Simulation summary

compound  symmetry  case  functional  result  measured
PtPdCo2  Pmmm  (110) surface, 8.7 Å film  GGA-PBE  electron work function 5.06 eV  -
alpha-CoSO₄  -  -  GGA-PBEsol  largest single-site spin moment (m_max) 2.600 μ_B  ordered moment 3.3 μB (α, for Co, 4.2 K)
NiPtSi₂  Pmc2₁  neutral Pt antisite on the Ni site, supercell size: 32 atoms  GGA-PBEsol  average outward breathing displacement of the defect's nearest neighbours 0.069 angstrom; maximum host-atom displacement 0.123 angstrom  -
Au₃K₂  Immm  (100) surface, slab thickness = 7.3 Å  optB86b-vdW  electron work function 3.35 eV  -
B3 MgO  -  (110) surface, slab thickness = 9.6 Å  r2SCAN+rVV10  CBM depth below vacuum 2.28 eV  MgO (Fm-3m): electron affinity 1 eV
FeOCl-type HfNCl  -  isolated sheet, thickness of 2 layers  optB88-vdW  cleaving energy 0.30 J m⁻²  -
TaHfN₂  P-6m2  -  PET-MAD-S 1.6 (machine-learned potential)  E_form -1.62 eV per atom  -
ordered Sn₀.₅Si₀.₅O₂  Pmn2₁  (100) surface, slab thickness = 8.9 Å  r²SCAN  ionisation energy 6.63 eV  -